First-principles data

Task: estimate the transition-state theory with Eckart tunneling on PW6B95-D3(BJ)//ωB97X-D3(BJ) result for the gas-phase oxidative addition Pt(CH3)2(CO)2 + HBr → PtH(CH3)2Br(CO)2 (remark: the same calculation in ωB97M-V missed its lab check on rates; may be far slower at low pressure).
Answer: log10 of the bimolecular rate constant in cm³/(molecule·s) at 100 °C (high-pressure limit) -28.4, log10 of the bimolecular rate constant in cm³/(molecule·s) at 200 °C (high-pressure limit) -25.2, log10 of the bimolecular rate constant in cm³/(molecule·s) at 300 °C (high-pressure limit) -23.0 and log10 of the bimolecular rate constant in cm³/(molecule·s) at 400 °C (high-pressure limit) -21.5